Computed values

We ran ωB97X-D3(BJ) on the gas-phase protolysis B(CH3)3 + CH3C(O)OH → B(CH3)2(OC(CH3)(O)) + CH4 and found that its B-C distance (reacting bond in the first reactant) is 1.58 Å, its B-C Mayer bond order (reacting bond in the first reactant) is 1.19, its Hirshfeld charge on the B in the first reactant is 0.20 e, its H-O distance (reacting bond in the second reactant) is 0.97 Å and its H-O Mayer bond order (reacting bond in the second reactant) is 0.95.